Task: estimate the PBE+D3(BJ) result for ReMoS4 (P-3m1) (6 GPa).
Answer: lattice constant a 3.079 Å, lattice constant c 22.88 Å, density 7.257 g/cm³, mean distance to the nearest neighbour 2.380 Å, shortest distance from Re to its first shell of neighbours 2.373 Å and longest distance from Re to its first shell of neighbours 2.399 Å

Q: What does PBEsol give for Zn2CaGe2 (P4/nmm)?
A: The lattice constant a is 4.226 Å, the lattice constant c is 10.55 Å, the density is 5.572 g/cm³ and the mean distance to the nearest neighbour is 2.626 Å.